ZnCd3STe3 [R3m], (11-20) surface plane, 8.8 Å thick layer; r2SCAN meta-GGA; surface energy: 0.25 J m-2
V2CdCaO7 [C2]; HSE06 hybrid DFT; mean separation ⟨d⟩ between calcium and its 6 closest neighbors: 2.371 Å; mean separation ⟨d⟩ between cadmium and its 6 closest neighbors: 2.321 Å
Ca2KO6I [R3], neutral Ca antisite on the I site (Ca_{I}), 40 atoms per supercell; r2SCAN meta-GGA; average outward movement of the atoms coordinating the defect site: 0.201 Å; largest host-atom relaxation distance: 0.623 Å
Cd4S3Se [Cm]; HSE06 hybrid DFT; unit-cell parameter a: 15.54 Å; b lattice parameter: 4.216 Å; c: 7.302 Å; ρ: 4.912 g/cm^3; mean distance to the closest neighbouring atom: 2.564 Å; conventional unit-cell parameter β: 118.0 °
TiTaSi2 [R-3m], (11-20) surface plane, 5.4 Å thick layer; r2SCAN meta-GGA; mean distance to the closest neighbouring atom: 2.493 Å; slab thickness between the outermost nuclei: 3.986 Å; shortest interatomic distance: 2.399 Å
RhYPO [P4/nmm], (101) surface plane, 10.5 Å thick layer; HSE06 hybrid DFT; E_vac − EF: 4.47 eV
Sr2CaPd3Sb4 [P-4m2], neutral Sb vacancy (site 1 of 3), 30-atom cell, from the pure elements; SOGGA11 (remark: doubtful: it includes the strain energy of another functional's geometry); formation energy E_f: 1.20 eV
NiCaAsN [P4/nmm], Sr-for-Ca substitution (Sr_{Ca}), 1 out of 8; r2SCAN meta-GGA; unit-cell parameter a: 3.712 Å; c: 8.675 Å; mean distance between the dopant and its 5 nearest neighbours: 2.651 Å; per-atom volume change ΔV/V0: 1.234 %